First-principles data

manganese telluride (MnTe₂) (Cmce) by SOGGA11 => D(E) averaged from about 0.2 eV below to about 0.2 eV above EF 0.568 states/eV per atom, spin polarization around the Fermi energy 30.34 %, largest local magnetic moment (spin contribution) 3.241 μ_B [experiment: MnTe2 (pyrite, Pa-3): ordered moment 5 μB (for Mn)]
Li₂HgGeS₂Se₂ (Fmm2), at the lattice parameters of Li₂HgSiS₂Se₂ by r2SCAN meta-GGA => Hill shear modulus 17.23 GPa, isotropic Young's modulus in the Voigt–Reuss–Hill (VRH) scheme 45.82 GPa, isotropic Poisson ratio (VRH) 0.329, polycrystalline longitudinal elastic wave velocity vl 3.780 km/s, transverse acoustic velocity vT in polycrystalline form 1.907 km/s
AgCrTeF₂ (P4/mmm), UUD spin structure by r2SCAN meta-GGA => D(E) averaged from about 0.4 eV below to about 0.4 eV above EF 0.237 states/eV per atom, spin polarization around the Fermi energy 9.54 %, largest local magnetic moment (spin contribution) 3.350 μ_B
Cu₄Ag₃Sn₃ intermetallic (P3m1), under biaxial strain of -1.5% in the (0001) plane by MS-PBEl => D(E) averaged from about 0.2 eV below to about 0.2 eV above EF 0.361 states/eV per atom
ordered Mg₀.₂Hg₀.₂Zn₀.₆Se (Imm2) by r2SCAN meta-GGA => calculated electronic band gap 1.23 eV
CsCN (Pmmn) by vdW-DF3-opt1 (remark: doubtful) => mh* (harmonic average over directions) 1.912 m_0
Ca₃Ag₂Sn intermetallic (P4/mmm) by HISS (remark: without LO-TO splitting) => highest phonon wavenumber at q = 0 (without LO–TO splitting) 176 cm-1
lead tin cadmium telluride (Pb₃SnCd₂Te₆) (P3m1) by DFT (PBEsol) => D(E) averaged from about 0.4 eV below to about 0.4 eV above EF 0.153 states/eV per atom
Ni₂AgCuIn₂ intermetallic (P3m1) by PBEsol+DMFT => maximum long-time d-shell magnetic moment in the paramagnetic phase 0.086 μ_B, max. d-shell μ_inst 0.949 μ_B, quasiparticle mass renormalization 1.282
Pt3Ni3Ge4 (Cm), at 2.5 GPa by r2SCAN meta-GGA => unit-cell parameter a 11.79 angstrom, length of lattice vector b 3.352 angstrom, cell parameter along the c axis 7.272 angstrom, crystallographic density Dx 12.15 g/cm^3, average nearest-neighbour interatomic distance 2.429 angstrom, smallest first-neighbour distance of platinum 2.432 angstrom
CaMnO3 (Cmcm) by LDA+U => largest local magnetic moment (spin contribution) 2.808 μ_B [experiment: CaMnO3 (orthorhombic perovskite, Pnma): ordered moment 2.75 μB (for Mn)]
lithium ruthenium oxide (Li₅RuO₄) (C2/m) by r2SCAN meta-GGA => mh* (harmonic average over directions) 2.521 m_0, largest local magnetic moment (spin contribution) 2.267 μ_B